## C40 TaSi2, (0001) face, 11.0 Å thick film
DFT (r2SCAN) results
work function: 4.20 eV
experiment: TaSi2 (P6222): work function = 4.71 eV (298 K)

## AgF2 [P21/c], sheet, 2 layers
PBE+D4 results
work function: 7.15 eV

## PtNiAl2 [I4/mmm], (100) surface, 10.4 Å film
DFT (r2SCAN) results
work function: 4.83 eV

## CoNiAl2 [P4/mmm], (110) face, 6.1 Å thick film
DFT-PBE results
work function: 4.78 eV

## VNbAs2Br2, sheet
DFT-PBEsol results
remark: doubtful
work function: 4.05 eV

## KSnAs, (10-10)-cut slab, thickness ≈ 7 Å, Bi substituted for the outermost As
DFT (r2SCAN) results
work function: 3.18 eV

## RuNiGeSi [Pmn2_1], (010) face, 16.5 Å thick film
DFT (r2SCAN) results
work function: 4.53 eV

## Fe2TiO5 [Cmcm], (001) face, 10.1 Å thick film
DFT-PBE results
remark: not the ground state
work function: 5.01 eV

## NbBSi2 [R3m], (11-20) face, 7.8 Å thick film
DFT-PBE results
work function: 4.33 eV

## IrCuAl3 [P3m1], (11-20) face, 6.3 Å thick film
revPBE results
work function: 4.43 eV

## rock-salt ScN [Fm-3m], (001) surface, 13.6 Å film
DFT-PBE results
work function: 3.56 eV

## Te [Pm-3m], (111) face, 7.3 Å thick film
DFT-PBEsol results
work function: 4.61 eV
experiment: Te (P3121): work function = 4.72 eV